Task: estimate the HSE06 result for MgSc2HfN4 (P2/m) (+3% uniaxial strain along [100]).
Answer: calculated smallest direct gap 0.664 eV

Q: What does HSE06+D3(BJ) give for PtH₂Br₂ (Cmmm, #65) (remark: doubtful)?
A: The calculated smallest direct gap is 1.125 eV.